First-principles data

According to r²SCAN with HSE06 band edges, the Ir_Al defect in Y₃Al₅O₁₂ garnet (on the 16a site with 6 O neighbours at a mean 1.92 Å) (remark: such peaks were too low in GaN) has an emission peak energy for radiative electron capture in charge state +1 of 2.65 eV. According to PBEsol, the band of the bend of NH bonded to Al and Hf (mixed with the antisymmetric Al-N stretch of NH bonded to three Al; the lower in wavenumber of 2 such; one mode per cell) at the reacting site after the step N-H* + Hf(NEtMe)4 → N-Hf(NEtMe)3* + HNEtMe on AlN(101̄0) with NH₂ and H coadsorbed one per site on all first-layer Al and N atoms respectively (0.9 nm² cell) (remark: not checked against measurements; the product may have lower forms; rough, from few k-points) has an infrared band strength per cell, summed over the two in-plane axes of 200 km/mol.